Calculated properties

Lu2Mn5Zn12 [No. 166] / PBE / a-axis lattice constant: 8.799 angstrom / c-axis length: 13.20 angstrom
CdZn3Se2Te2 [No. 6], under biaxial strain of -1.2% in the (001) plane / r²SCAN / CBM effective mass: 0.11 m_0
ZrTi3S8 [C222] / PBE / electronic DOS in a window of about ±0.4 eV centered on the Fermi energy: 0.209 states/eV per atom
Ge2TeS [No. 123] / rev-vdW-DF2 / VRH shear modulus G: 40.04 GPa / Hill Young's modulus EH: 96.37 GPa / elastic constant C11: 107.5 GPa / elastic constant C12: 51.15 GPa / elastic constant C13: 4.02 GPa / elastic constant C33: 154.0 GPa
B2 ScAl, same cell size and shape as ScPt / LDA / Poisson's ratio from the Hill-averaged bulk and shear moduli: 0.286
Si3GeO8 [R-3], +3% biaxial strain in the (0001) plane / PBEsol / CBM effective mass: 0.36 m_0
rutile manganese(II) fluoride / PBEsol / largest on-site spin moment: 4.416 Bohr magnetons; vs measured: ordered moment = 5 μB (rutile, for Mn)
HfRu2IrO8 [Pmmm], +4.5% biaxial strain in the (100) plane, other dimensions held / PBE / electronic DOS in a window of about ±0.4 eV centered on the Fermi energy: 0.664 states/eV per atom / energy relative to the unstrained structure: 61.34 meV/atom / mean in-plane stress (negative in compression): 17.38 GPa
SnSSe, free-standing 2D crystal, uniaxial strain of +2.4% parallel to the shortest primitive vector / HSE06@PBE / computed minimum vertical band gap: 2.149 eV
CdHgSSe [No. 160], [0001] axis strained by +2.4%, remaining dimensions unchanged / PBEsol (remark: without LO-TO splitting) / maximum zone-center phonon frequency (no LO-TO splitting): 244 cm⁻¹
BeZn4S5 [I-4m2] / vdW-DF-cx / CBM effective mass: 0.21 m_0
CuAlSiSe4 [Aem2] / r²SCAN / electronic DOS in a window of about ±0.4 eV centered on the Fermi energy: 0.188 states/eV per atom
Fe2CoPd [Pmmm] / MACE-MPA-0 (machine-learned potential) (remark: without LO-TO splitting) / maximum zone-center phonon frequency (no LO-TO splitting): 211 cm⁻¹
YSc2InN4 [No. 99], external pressure of 7.5 GPa / mBJ / CBM effective mass: 0.40 m_0
InGa2AsSb2 [P3m1], +2.25% shear strain between [0001] and [1-100] / LDA / electronic DOS in a window of about ±0.2 eV centered on the Fermi energy: 0.077 states/eV per atom / energy relative to the unstrained structure: 1.197 meV/atom / tangential stress: 0.611 GPa
HgSbSeS2, free-standing 2D crystal / HSE06@PBE / ionization potential: 6.38 eV